Simulation summary

crystal; symmetry; case; measured; method; remark; result
alpha-tungsten trioxide; #129; W-site vanadium, sublattice concentration 1/8; WO3 (P21/c): band gap 2.6 eV (n-type); HSEsol; -; "calculated largest spacing between adjacent energy levels near the Fermi level 2.125 eV; calculated occupied-unoccupied gap 0.000 eV"
monoclinic lutetium pyrogermanate (Lu2Ge2O7); #12; -; -; PBEsol; -; electron effective mass 0.40 m_0
tetragonal Pt2ScLa2; #127; Pt-site Zn (ZnPt), sublattice concentration 1/12; -; PBEsol; -; D(E) averaged from about 0.4 eV below to about 0.4 eV above EF 1.065 states/eV per atom
tetragonal NiNb8; #139; (110) surface plane, 6.8 Å slab; -; r²SCAN; -; WF 4.62 eV
trigonal Hf2CN4; #164; (10-11) surface plane, 8.5 Å slab; -; PBEsol; -; γ_surf 0.97 J/m^2
monoclinic Al2Ga4N5P; #8; neutral Ga monovacancy (VGa) (site 1 of 4), supercell size: 36 atoms; -; PBEsol+SOC; doubtful; net spin magnetic moment per cell 1 μ_B
triclinic Ga7P2As3Sb2; #1; Ga-site Cd (CdGa) (site 7 of 7), sublattice concentration 1/14; -; PBEsol+D3(BJ); doubtful: it includes the strain energy of another functional's geometry; substitution energy 0.87 eV
monoclinic Ga8N3P3Sb2; #8; -; -; PBEsol; -; D(E) averaged from about 0.4 eV below to about 0.4 eV above EF 0.125 states/eV per atom